ZnAlSbSe (R3m), with the lattice vectors of CdAlSbSe
functional: PBEsol+U
calculated Eg: 0.00 eV

Ca2MgCu4Ga3 (P-4m2)
functional: GGA-PBEsol
calculated Eg: 0.00 eV

TaSe2 (Fmm2), -2% biaxial strain in the (010) plane
functional: r2SCAN+D3(BJ)
calculated Eg: 0.00 eV
lab value: unstrained TaSe2 (2H, P63/mmc): band gap 0 eV (a metal, no gap)

Lu3FeO6 (Cmc21)
functional: GGA-PBEsol
calculated Eg: 1.28 eV